MgZn₄S₃Te₂ (Cm), Cuᵢ (q = 0), 30-atom cell by PBE0 (remark: doubtful) => M_tot per cell 0.500 Bohr magnetons, highest spin moment of any atom 0.050 Bohr magnetons
B-Nb₂O₅ (C2/c), Y_Nb, 12.5% Y by DFT-r2SCAN => M_tot per cell 2 Bohr magnetons, highest spin moment of any atom 0.665 Bohr magnetons
LuWO₄Cl (P1̄), V_Cl (q = 0), 42-atom cell by DFT-r2SCAN => M_tot per cell 1 Bohr magnetons, highest spin moment of any atom 0.221 Bohr magnetons
beta-CuI (P3̄m1), Te_I, 1 in 18 by rVV10 => M_tot per cell 0.991 Bohr magnetons, highest spin moment of any atom 0.136 Bohr magnetons